Calculated properties

Ti3S2Se4 in P-3m1 / rev-vdW-DF2 / single-crystal elastic constant C33 44.79 GPa / single-crystal elastic constant C44 15.82 GPa / Poisson's ratio νH in the Hill approximation 0.225
PoAlGaTe4 in #82 / GGA-PBEsol / single-crystal elastic constant C33 64.52 GPa / single-crystal elastic constant C44 17.57 GPa / Poisson's ratio νH in the Hill approximation 0.163 / aggregate compressional wave velocity VP 2.740 km/s / polycrystalline transverse sound velocity 1.739 km/s / Debye temperature derived from elastic moduli 181.2 K
TiNi2P2 in #139 / GGA-PBEsol / single-crystal elastic constant C33 323.2 GPa / single-crystal elastic constant C44 22.26 GPa / direction-averaged Drude plasma frequency 3.180 eV / intraband plasma frequency ωp (E ∥ ab) 3.272 eV / c-axis unscreened plasma energy 2.988 eV / direction-averaged resistivity scaling figure of merit (ρ0λ) 18.93 10⁻¹⁶ Ω m²
BaCuPF in #129 / HISS / single-crystal elastic constant C33 94.31 GPa / single-crystal elastic constant C44 44.26 GPa / Poisson's ratio νH in the Hill approximation 0.274 / aggregate compressional wave velocity VP 4.586 km/s / polycrystalline transverse sound velocity 2.561 km/s / Debye temperature derived from elastic moduli 316.2 K
CaCdBi in #139 / HSE06 / single-crystal elastic constant C33 76.73 GPa / single-crystal elastic constant C44 7.19 GPa / Poisson's ratio νH in the Hill approximation 0.321
HfSi3CGe3 in #160 / GGA-PBEsol / single-crystal elastic constant C33 159.7 GPa / single-crystal elastic constant C44 27.73 GPa / Poisson's ratio νH in the Hill approximation 0.320 / aggregate compressional wave velocity VP 5.348 km/s / polycrystalline transverse sound velocity 2.749 km/s / Debye temperature derived from elastic moduli 340.6 K
Sr2HFCl2 in P-4m2 / HSE12 / single-crystal elastic constant C33 64.11 GPa / single-crystal elastic constant C44 26.87 GPa / Poisson's ratio νH in the Hill approximation 0.270 / aggregate compressional wave velocity VP 4.629 km/s / polycrystalline transverse sound velocity 2.597 km/s / Debye temperature derived from elastic moduli 318.5 K
BaPb2MgO in #123 / GGA-PBEsol / single-crystal elastic constant C33 126.5 GPa / single-crystal elastic constant C44 14.30 GPa / Poisson's ratio νH in the Hill approximation 0.294 / aggregate compressional wave velocity VP 3.236 km/s / polycrystalline transverse sound velocity 1.748 km/s / Debye temperature derived from elastic moduli 195.0 K
WNb2AlC2 in P3m1 / GGA-PBEsol / single-crystal elastic constant C33 376.1 GPa / single-crystal elastic constant C44 158.8 GPa / Poisson's ratio νH in the Hill approximation 0.246 / aggregate compressional wave velocity VP 6.787 km/s / polycrystalline transverse sound velocity 3.940 km/s / Debye temperature derived from elastic moduli 555.4 K
Mg3Y2Hf in #123 / GGA-PBEsol / single-crystal elastic constant C33 56.47 GPa / single-crystal elastic constant C44 53.87 GPa / direction-averaged Drude plasma frequency 2.494 eV / intraband plasma frequency ωp (E ∥ ab) 2.430 eV / c-axis unscreened plasma energy 2.618 eV / direction-averaged resistivity scaling figure of merit (ρ0λ) 20.17 10⁻¹⁶ Ω m²
Zr2PdAu3 in #99 / GGA-PBEsol / single-crystal elastic constant C33 318.8 GPa / single-crystal elastic constant C44 69.53 GPa / Poisson's ratio νH in the Hill approximation 0.351
MgCdPd3Si in #160 / HSE06 / single-crystal elastic constant C33 253.9 GPa / single-crystal elastic constant C44 40.48 GPa / Poisson's ratio νH in the Hill approximation 0.325 / aggregate compressional wave velocity VP 4.904 km/s / polycrystalline transverse sound velocity 2.495 km/s / Debye temperature derived from elastic moduli 329.0 K